Computed values

Crystal & Space group & Case & Theory & Result \\
\hline
Ni2PtAl3 & Cmmm, orthorhombic & - & HSE06 hybrid DFT & lowest q = 0 optical phonon frequency ν_opt (minus sign if imaginary) 94.11 cm^-1 \\
GaSc2In3N6 & P3m1 & - & r2SCAN meta-GGA & lowest q = 0 optical phonon frequency ν_opt (minus sign if imaginary) 65.84 cm^-1; average lattice thermal conductivity at 300 K 4.324 W m⁻¹ K⁻¹; basal-plane (⊥ c) lattice thermal conductivity at T = 300 K 4.836 W m⁻¹ K⁻¹; mean κ_lat of the monoisotopic crystal at T = 300 K 4.329 W m⁻¹ K⁻¹ \\
La3YO & Pm-3m & at 1 GPa & MACE-MPA-0 (machine-learned potential) & lowest q = 0 optical phonon frequency ν_opt (minus sign if imaginary) 59.17 cm^-1 \\
In3GaN2As2 & Cm & -1% biaxial strain in the (010) plane & r2SCAN meta-GGA & lowest q = 0 optical phonon frequency ν_opt (minus sign if imaginary) 47.41 cm^-1 \\
CsBr3 & R-3m & - & DFT (PBEsol) & lowest q = 0 optical phonon frequency ν_opt (minus sign if imaginary) 46.18 cm^-1; direction-averaged optical dielectric constant 3.894; zero-frequency electronic refractive index (directional average) 1.973; birefringence (n_e − n_o) 0.722 \\
Ga3Al3TeSe2S3 & P31m, trigonal & +2% biaxial strain in the (0001) plane, other dimensions held & HSE06+D3(BJ) & lowest q = 0 optical phonon frequency ν_opt (minus sign if imaginary) 68.59 cm^-1 \\
TiV2Si2C5 & P3m1, trigonal & - & r2SCAN meta-GGA & lowest q = 0 optical phonon frequency ν_opt (minus sign if imaginary) 77.16 cm^-1 \\
In2Al3AsBi4 & R3m, rhombohedral & - & PET-OMAD-S (machine-learned potential) & lowest q = 0 optical phonon frequency ν_opt (minus sign if imaginary) 21.83 cm^-1 \\